DFT results

| crystal | symmetry | system | functional | remark | electron effective mass [m_0] |
|---|---|---|---|---|---|
| Hf$_2$ZrO$_6$ | I4/mmm, #139 | at 4 GPa | GLLB-SC | - | 1.80 |
| trigonal Se | P3$_1$21, #152 | +3% biaxial strain in the (0001) plane | r²SCAN+D3(BJ) | - | 0.28 |
| SnGeSeTe | Pm | +1.8% shear strain between [100] and [010] | rev-vdW-DF2 | doubtful | 0.23 |
| CaCdC$_2$O$_6$ | R-3, #148 | - | WC | - | 0.83 |